First-principles data

1. monoclinic HfO2, complex of Si at the Hf position and Si at the Hf position (Si_Hf–Si_Hf), net spin 1 μB at charge +1 and 0 μB at charge 0: HISS (remark: such barriers missed their lab check, and real ones can be far lower) classical electron capture barrier at charge +1 from the configuration coordinate diagram 1.08 eV
2. adsorbate-free Co(0001), C atom (bonded to H and 2 C; one of 5 alike) of intact adsorbed MgCp2, coverage 1.19 per nm²: PBEsol ΔSCF on r²SCAN+rVV10 geometries (remark: not checked against measurements; partly dissociated, with a bond stretched by over 18%; at best metastable, as a reacted form is lower) core-level C 1s binding-energy shift (relative to C bonded to H, 2 C and Mg in gaseous MgCp2, after adding the adsorbate-free surface's work function) -0.77 eV
3. 4H-SiC [P63mc], Al on C's site, on the hexagonal site of C, net spin 1 μB at charge 0 and 0 μB at charge -1, in a metastable form at charge -1: HSE06 (remark: the same atoms are lower as another defect; such values missed their lab check) emission FWHM at 0 K for electron capture in charge state 0 0.39 eV, 0 K emission peak width (FWHM) for capture of a VBM hole by the -1 charge state 0.37 eV
4. low-density amorphous InGaZnO4 (5.24 g/cm³), O atom (bonded to 2 In and 2 Zn; 3.21 Å from the defect) at an O vacancy holding one H (charge -1; as H on metal; the missing O was bonded to 2 In and 1 Zn; nearest metals In at 1.5 Å, In at 1.8 Å, Zn at 2.1 Å, Ga at 3.3 Å and Zn at 3.5 Å): r²SCAN (remark: not checked against measurements; a learned potential made the glass; it may ionize in a larger cell; metals trap two of the electrons, and in HSE06 such forms are almost never as stable as charge +1; without the cell's charged background, about 0.2 eV higher per unit of positive charge; with the core hole its sign may differ) initial-state contribution to the O 1s binding energy shift from the average over O atoms in the defect-free film -0.22 eV, defect-induced initial-state shift in the O 1s binding energy of the same atom -0.12 eV
5. amorphous gallium zinc oxide with an atomic Ga:Zn ratio of 2:1, Ga atom (with a share of the trapped electrons; neighbours O at 1.83, 1.83 and 2.00 Å; nearest metal Ga at 2.42 Å; 1.48 Å from the defect) at an O vacancy with one H 3.6 Å away (charge -1; as H on metal; the missing O was bonded to 2 Ga and 1 Zn; the metals nearest to the vacant site are Ga at 1.5 Å, Ga at 1.6 Å, Zn at 2.1 Å, Ga at 3.2 Å and Ga at 3.2 Å): r²SCAN (remark: not checked against measurements; a learned potential made the glass; metals trap two of the electrons; includes a lasting rearrangement of the glass; without the cell's charged background, about 0.2 eV higher per unit of positive charge; with the core hole its sign may differ) initial-state contribution to the Ga 1s binding energy shift from the average over Ga atoms in the defect-free film -0.43 eV, defect-induced initial-state shift in the Ga 1s binding energy of the same atom 0.08 eV
6. cubic CoFe [Pm-3m], in tension along [111], other stresses relaxed: r²SCAN (remark: past the first instability in PBEsol) true tensile stress at 20% strain 30.6 GPa, true tensile stress at 22.5% strain 31.2 GPa, true tensile stress at 25% strain 31.5 GPa, true tensile stress at 27.5% strain 31.7 GPa, true tensile stress at 30% strain 31.5 GPa, true tensile stress at 32.5% strain 31.2 GPa
7. amorphous indium zinc oxide with an atomic In:Zn ratio of 2:1, O atom (bonded to 3 In and 1 Zn at 1.98 to 2.11 Å), defect-free, quenched sample 7: r²SCAN with semicore states (remark: such values missed their lab check; a learned potential made the glass) nuclear quadrupole coupling constant C_Q of ¹⁷O 1.74 MHz
8. cyclo-C(CH3)N(CH3)SiN(CH3) adsorbed on Ni(111): optB88-vdW//rev-vdW-DF2 (remark: the same calculation in rev-vdW-DF2 missed its lab check) formation energy with CH4(g), NH3(g), SiH4(g) and H2(g) as reference species 2.42 eV